DFT results

r2SCAN predicts that a native O interstitial (O_{i}) in bixbyite indium oxide (space group Ia-3) (charge 0, atom: In with 7 O at 2.16 to 2.24 Å, 2.2 Å from the defect) has a QTAIM atomic charge of In in the ground state of 1.98 e and an In Bader charge variation ΔQ with respect to the perfect lattice of 0.05 e.